According to RPBE+D4, Ti diffusion along the coincidence interface of Ru(0001) with two sheets of graphene (coincidence lattice of 13:16 surface meshes, azimuthal rotation 13.9°, graphene strained by -1% and -1%) (remark: the same calculation in r2SCAN missed its lab check; an idealized interface; its electronic state is unsure; its dispersion energy is unsure) has an energy of the substitutional Ti above the most stable state of Ti there of 0.00 eV and an energy of the pair of substitutional Ti and a vacancy on Ru sites above the most stable state of Ti there of 1.43 eV.
According to RPBE, Ti diffusion in bulk fcc Cu (remark: the same calculation in r2SCAN missed its lab check) has an energy of the substitutional Ti above the most stable state of Ti there of 0.00 eV and an energy of the pair of substitutional Ti and a vacancy on Cu sites above the most stable state of Ti there of 0.98 eV.
At the PBEsol level, Ti diffusion along the coincidence interface of Cu(111) with Ti-terminated TiN(111) (commensurate 4:3 interface supercell, rotated 30°, TiN strained -2.4%/-2.4%) (remark: the same calculation in r2SCAN missed its lab check; an idealized interface) shows an energy of the substitutional Ti above the most stable state of Ti there of 0.00 eV and an energy of the pair of substitutional Ti and a vacancy on Cu sites above the most stable state of Ti there of 0.98 eV.
At the PBEsol level, Ti migration along the Σ5 (210)[001] symmetric tilt grain boundary in fcc Rh (remark: the same calculation in r2SCAN missed its lab check) shows an energy of the substitutional Ti above the most stable state of Ti there of 0.00 eV, an energy of the pair of substitutional Ti and a vacancy on Rh sites above the most stable state of Ti there of 1.02 eV and an energy of the Ti interstitial or interstitialcy above the most stable state of Ti there of 1.09 eV.